We ran harmonic transition-state theory on rev-vdW-DF2 on the reaction Ir(MeCp)(cod)* → Ir(cyclo[CCH2CH2CHCHCH2CH2CH])(MeCp)* + H* on Ir(111) (cod: 1,5-cyclooctadiene) (remark: this method missed its lab check on barriers; an adsorbate's ring lies on the surface, and has nearly left its metal; no saddle was found on the path) and found that its log10 k_b (s⁻¹ per site, unit coverages) at 300 °C is -11.8.

We ran harmonic transition-state theory on r2SCAN+rVV10//rev-vdW-DF2 on the reaction SiH3CH3* → CH3* + SiH3* on Si-terminated tetragonal MoSi2(112) precovered with 3.6 (Cp) per nm² (1.65 nm² cell) (remark: the same calculation in rev-vdW-DF2 missed its lab check on clean surfaces' barriers; the layer rearranges into a higher form than its reference, and a lower one may exist; the barrier may be too high, as the path starts above the reactants' lowest state; the search may have missed a lower arrangement of the layer) and found that its log10 k_b (s⁻¹ per site, unit coverages) at 300 °C is -10.8.

We ran harmonic transition-state theory on r2SCAN+rVV10//rev-vdW-DF2 on the reaction Ru(tmm)(CO)3* → Ru(CO)3* + tmm* on Al/Ru-terminated RuAl(110) (tmm: trimethylenemethane) (remark: the same calculation in rev-vdW-DF2 missed its lab check on barriers; DFT didn't follow the whole path; the slab's lower magnetic state isn't used) and found that its log10 k_b (s⁻¹ per site, unit coverages) at 300 °C is 0.1 and its log10 γ at 300 °C, γ = reaction probability per gas-surface collision is 0.0.

When the reaction O2* → 2 O* on Ru(0001) precovered with 1.3 hfac per nm² (1.59 nm² cell, hfac: hexafluoroacetylacetonate) is calculated with harmonic transition-state theory on rev-vdW-DF2 (remark: this method missed its lab check on clean surfaces' barriers; no saddle was found on the path), the log10 k_b (s⁻¹ per site, unit coverages) at 300 °C is -21.5.

We ran harmonic transition-state theory on rev-vdW-DF2 on the reaction SiH3CH3* → CH3* + SiH3* on Ru/Si-terminated CsCl-type RuSi(110) precovered with 6.2 CO per nm² (0.97 nm² cell) (remark: this method missed its lab check on clean surfaces' barriers; the surface itself rearranges) and found that its log10 k_b (s⁻¹ per site, unit coverages) at 300 °C is 0.4 and its base-10 logarithm of the reaction probability per incident gas molecule at 300 °C, if not blocked by the layer is -8.6.

When the dissociation of adsorbed ZnI into adsorbed Zn and I on Mo(110) is calculated with harmonic transition-state theory on optB88-vdW//rev-vdW-DF2 (remark: the same calculation in rev-vdW-DF2 missed its lab check on barriers), the log10 k_b (s⁻¹ per site, unit coverages) at 300 °C is 10.2.

When the reaction Al(C2H5)(Cp)* → Al(Cp)* + C2H5* on Al/Ir-terminated IrAl(110) is calculated with harmonic transition-state theory on RPBE//rev-vdW-DF2 (remark: the barrier may be far too high, as the top wasn't joined to the reactant; no saddle, as the path falls straight to the products), the log10 k_b (s⁻¹ per site, unit coverages) at 300 °C is 2.8.

We ran harmonic transition-state theory on optB88-vdW//rev-vdW-DF2 on SiH2I2* → SiH2I* + I* on a CoSi(100) slab (Co/Si-terminated) with a preadsorbed Cp coverage of 1.9 nm⁻² (supercell area of 1.56 nm²) (remark: the same calculation in rev-vdW-DF2 missed its lab check on clean surfaces' barriers; the barrier may be too high, as the path starts above the reactants' lowest state) and found that its log10 k_b (s⁻¹ per site, unit coverages) at 300 °C is 3.2 and its base-10 logarithm of the reaction probability per incident gas molecule at 300 °C, if not blocked by the layer is 0.0.

When the reaction HCl* → Cl* + H* on Si-terminated NbSi2(10-12) precovered with 9.1 Cl per nm² (1.53 nm² cell) is calculated with harmonic transition-state theory on rev-vdW-DF2 (remark: this method missed its lab check on clean surfaces' barriers; the surface itself rearranges; the layer rearranges into a higher form than its reference, and a lower one may exist; the layer rearranges into a lower form than its reference; the layer has a lower arrangement that the search missed; counts from the reactant's rearranged layer; the search may have missed a lower arrangement of the layer; may include a further rebuilding of the surface), the log10 k_b (s⁻¹ per site, unit coverages) at 300 °C is -3.8.

When the reaction Cu(CH3CH(CH2)CH3)* → Cu(CH3C(CH2)CH3)* + H* on Al/Cu-terminated θ-CuAl2(101) is calculated with harmonic transition-state theory on rev-vdW-DF2 (remark: this method missed its lab check on barriers), the log10 k_b (s⁻¹ per site, unit coverages) at 300 °C is 6.4.

We ran harmonic transition-state theory on r2SCAN+rVV10//rev-vdW-DF2 on the reaction SiH2Cl2* → SiH2Cl* + Cl* on Ni-terminated δ-Ni2Si(100) (axes b < a < c) precovered with 5.7 Cl per nm² (1.05 nm² cell) (remark: the same calculation in rev-vdW-DF2 missed its lab check on clean surfaces' barriers; the barrier may be too high, as the path starts above the reactants' lowest state) and found that its log10 k_b (s⁻¹ per site, unit coverages) at 300 °C is 3.3 and its base-10 logarithm of the reaction probability per incident gas molecule at 300 °C, if not blocked by the layer is 0.0.

When the reaction HCl* → Cl* + H* on Si-terminated CoSi2(111) precovered with 5.4 N per nm² (1.12 nm² cell) is calculated with harmonic transition-state theory on RPBE//rev-vdW-DF2 (remark: the surface itself rearranges; the layer rearranges into a lower form than its reference; counts from the reactant's rearranged layer; may include a further rebuilding of the surface; the layer is metastable), the log10 k_b (s⁻¹ per site, unit coverages) at 300 °C is 4.0.

When the reaction Ti(CH3CH(CH2)O)* → Ti* + CH3CH(CH2)O* on Si/Ti-terminated Ti5Si3(0001) is calculated with harmonic transition-state theory on RPBE//rev-vdW-DF2 (remark: the program warned about an electronic state; the barrier may be too low, as DFT didn't follow the whole path), the log10 k_b (s⁻¹ per site, unit coverages) at 300 °C is 6.6.

We ran harmonic transition-state theory on RPBE//rev-vdW-DF2 on SiH4* dissociation into SiH3* and H* on the Si-terminated (112) surface of tetragonal WSi2 with 16.9 preadsorbed F atoms per nm² (supercell area of 1.24 nm²) (remark: the surface itself rearranges; the layer rearranges into a lower form than its reference; the layer rearranges into a higher form than its reference, and a lower one may exist; the layer has a lower arrangement that the search missed; may include a further rebuilding of the surface) and found that its log10 k_b (s⁻¹ per site, unit coverages) at 300 °C is -0.5.

When the reaction [CH3][N]1[SiH2]2[N]([CH3])[C]12[CH3]* → [CH3][N]1[SiH]2[N]([CH3])[C]12[CH3]* + H* on Ni/Si-terminated NiSi(010) (axes b < a < c) is calculated with harmonic transition-state theory on rev-vdW-DF2 (remark: this method missed its lab check on barriers; a pose with a barely broken bond is lower), the log10 k_b (s⁻¹ per site, unit coverages) at 300 °C is 7.9.

When the reaction Al(CH3CH(CH2)CH3)3Cl* + Co(tmeda)Cl* → Co(CH3CH(CH2)CH3)(tmeda)Cl* + Al(CH3CH(CH2)CH3)2Cl* on Al/Co-terminated CoAl(110) (tmeda: tetramethylethylenediamine) is calculated with harmonic transition-state theory on r2SCAN+rVV10//rev-vdW-DF2 (remark: the same calculation in rev-vdW-DF2 missed its lab check on barriers; a bond is so stretched that an adsorbate may be little more than its pieces; the energy of spin polarization is rev-vdW-DF2's; may be too high, as its change with spin is borrowed; only an estimate, as no saddle converged; the slab's lower magnetic state isn't used), the log10 k_b (s⁻¹ per site, unit coverages) at 300 °C is -11.3.

We ran harmonic transition-state theory on rev-vdW-DF2 on the cleavage of one Cl atom from adsorbed SiCl4 to form SiCl3* and Cl* on the Sc/Si termination of ScSi(010) (axes chosen so that c < a < b) (remark: this method missed its lab check on barriers; it probably has a faster way to split; no saddle, as the path falls straight to the products; a reactant or product has no intact minimum) and found that its log10 k_b (s⁻¹ per site, unit coverages) at 300 °C is -20.5.

We ran harmonic transition-state theory on rev-vdW-DF2 on SiH2I2* → SiHI2* + H* on Si-terminated Mo3Si(110) with 8.9 Si/nm² preadsorbed (supercell area of 1.35 nm²) (remark: this method missed its lab check on clean surfaces' barriers; an adsorbed state may be short-lived; DFT didn't follow the whole path) and found that its log10 k_b (s⁻¹ per site, unit coverages) at 300 °C is 2.7.

We ran harmonic transition-state theory on r2SCAN+rVV10//rev-vdW-DF2 on the reaction HN(CH3)2* → N(CH3)2* + H* on Al-terminated γ-TiAl(110) precovered with 8.8 C per nm² (supercell area of 1.37 nm²) (remark: the same calculation in rev-vdW-DF2 missed its lab check on clean surfaces' barriers; the surface itself rearranges; the layer rearranges into a lower form than its reference; an adsorbed state may be short-lived; the layer has a lower arrangement that the search missed; counts from the reactant's rearranged layer; may include a further rebuilding of the surface; the layer is metastable; the slab's lower magnetic state isn't used) and found that its log10 k_b (s⁻¹ per site, unit coverages) at 300 °C is 1.4.

We ran harmonic transition-state theory on RPBE//rev-vdW-DF2 on the surface reaction Si3H8* → SiH3SiH2SiH2* + H* over IrSi(011), Si-terminated, axes b < a < c, with a preadsorbed Si density of 7.6 per nm² (supercell area of 1.57 nm²) and found that its log10 k_b (s⁻¹ per site, unit coverages) at 300 °C is 2.0 and its log10 γ at 300 °C, γ = reaction probability per gas-surface collision is -11.3.

We ran harmonic transition-state theory on optB88-vdW//rev-vdW-DF2 on acac* + HCOOH* → Hacac* + HCOO* on Rh(100) (Hacac: acetylacetone (enol), acac: acetylacetonate) (remark: the same calculation in rev-vdW-DF2 missed its lab check on barriers) and found that its log10 k_b (s⁻¹ per site, unit coverages) at 300 °C is 8.3.

We ran harmonic transition-state theory on RPBE//rev-vdW-DF2 on the reaction Al(EtCp)Cl* → AlCl* + (EtCp)* on Al-terminated NiAl(100) (remark: the barrier may be far too high, as the path may not begin at the reactant's lowest pose; no saddle, as the path falls straight to the products) and found that its log10 k_b (s⁻¹ per site, unit coverages) at 300 °C is -0.2.

We ran harmonic transition-state theory on optB88-vdW//rev-vdW-DF2 on the reaction AlH2(acac)* → AlH(acac)* + H* on Pt(111) (acac: acetylacetonate) (remark: the same calculation in rev-vdW-DF2 missed its lab check on barriers; a pose with a barely broken bond is lower; the saddle is mainly another motion than the bond's breaking) and found that its log10 k_b (s⁻¹ per site, unit coverages) at 300 °C is -11.3.

We ran harmonic transition-state theory on RPBE//rev-vdW-DF2 on the reaction Al(N(CH3)2)2(Cp)* → Al(N(CH3)2)(Cp)* + N(CH3)2* on Al/Cu-terminated η2-CuAl(001) (axes b < c < a) and found that its log10 k_b (s⁻¹ per site, unit coverages) at 300 °C is 8.4 and its log10 γ at 300 °C, γ = reaction probability per gas-surface collision is -1.4.